At the DFT-PBEsol level, PbZrCaSrO₆ (#146) (+0.8% uniaxial strain along [1-100]) shows an ε(0) of 22.3.
According to DFT-r2SCAN, scandium indium nitride (Sc₄In₃N₇) (#160) (-4.5% uniaxial strain along [0001], other dimensions held) has an ε(0) of 33.8.
According to DFT-PBEsol, Rb₂SeO₂F₄ (#87) (on the lattice of Rb2TeO2F4) has an ε(0) of 6.7.
According to DFT-r2SCAN, ScLiK₂I₂Br₄ (#87) has an ε(0) of 12.3.
According to DFT-r2SCAN, Cs₂GeCl₅I (#107) (+0.75% biaxial strain in the (110) plane) has an ε(0) of 6.5.
According to DFT-PBEsol, lithium silver aluminum telluride (LiAgAl₂Te₄) (#121) (remark: doubtful) has an ε(0) of 9.6.
According to DFT-PBEsol, LiLuPtSn intermetallic (#216) has an ε(0) of 24.9.
According to DFT-PBEsol, NaCsSeF₆ (#149) (+2% biaxial strain in the (0001) plane) has an ε(0) of 8.9.